r²SCAN gives a (101̄0)-oriented GaAl₂N₃ surface (space group No. 157) (4.7 Å thick film) an electron affinity of 3.48 eV.